Computed values

Sc₄SiTe₃ in P2/c, No. 13, (121)-oriented surface by DFT (r2SCAN) => work function 3.50 eV